DFT results

PBEsol run on trigonal ordered MgSe0.5Te0.5(11-20) slab (space group P3m1), 8.8 Å thick film finished: electron affinity = 3.46 eV
r2SCAN run on Rb2CdSbH (space group P21/m), (010) surface, 7.1 Å film finished: electron affinity = 1.61 eV
r2SCAN run on tetragonal Ti2GeO6(001) slab (space group P4_2/mnm), 17.6 Å thick film finished: electron affinity = 4.37 eV
r2SCAN run on rhombohedral InGa2B2Sb5(11-20) slab (space group R3m), 6.1 Å thick film finished: electron affinity = 4.19 eV
r²SCAN+D3(BJ)-ATM run on RhTeBr (space group C2/m), sheet, 3 layers finished: electron affinity = 4.46 eV
r2SCAN run on rhombohedral KGdS2(11-20) slab (space group R-3m), 6.1 Å thick film finished: electron affinity = 2.45 eV
HISS run on monoclinic Cs2SrZn2S4(110) slab (space group C2/m), 11.8 Å thick film finished: electron affinity = 1.99 eV
PBEsol run on rhombohedral calcium hafnium oxide(10-11) slab (space group R-3), 9.1 Å thick film finished: electron affinity = 1.56 eV
r²SCAN+D3(BJ) run on orthorhombic ordered In0.5Ga0.5Se (space group Pmma), isolated sheet, 2L finished: electron affinity = 4.12 eV
HSE06 run on CaAg4P2 (space group P42/mnm), (001) surface, 4.1 Å film finished: electron affinity = 3.65 eV
HSE06 run on monoclinic calcium metagermanate(001) slab (space group C2/c), 8.0 Å thick film finished: electron affinity = 2.98 eV
LDA run on Pb3CdSSe3, neutral Pb on the Cd site (Pb_Cd) in a sheet, 32 atoms per supercell (remark: doubtful) finished: electron affinity = 3.79 eV
PBEsol run on monoclinic IrAsTe(100) slab (space group P2_1/c), 12.4 Å thick film finished: electron affinity = 4.41 eV
r2SCAN run on monoclinic ordered Sn0.75Ge0.25S0.25Se1.75 (space group Cm), isolated sheet, layer number N = 1 finished: electron affinity = 5.36 eV
HISS run on monoclinic YAgS2(100) slab (space group P2/m), 13.0 Å thick film finished: electron affinity = 2.28 eV
PBEsol run on tetragonal K2MgSnTe4(100) slab (space group I-42m), 12.8 Å thick film finished: electron affinity = 4.25 eV
PBEsol run on monoclinic K2PbSeTe(010) slab (space group P2_1/m), 11.3 Å thick film finished: electron affinity = 2.63 eV
HSE06+D3 run on ScSbSe2Te (space group Cm), sheet, 2 layers (remark: doubtful) finished: electron affinity = 3.57 eV
PBEsol run on monoclinic Na2ZnPH(100) slab (space group P2_1/m), 12.0 Å thick film finished: electron affinity = 1.14 eV
r2SCAN run on elemental phosphorus, isolated sheet finished: electron affinity = 4.12 eV
HISS run on orthorhombic RbAgH2Br4(010) slab (space group I222), 12.1 Å thick film finished: electron affinity = 2.30 eV
PBEsol run on tetragonal K2NaNbO4(100) slab (space group I-4), 8.6 Å thick film finished: electron affinity = 1.27 eV
HSE06+D3(BJ) run on Sb6S4Se2Te3 (space group Cm), sheet, 1 layer (remark: doubtful) finished: electron affinity = 4.25 eV
TASK run on orthorhombic ordered Ga0.2Al0.8P0.8As0.2(100) slab (space group Imm2), 3.9 Å thick film finished: electron affinity = 3.12 eV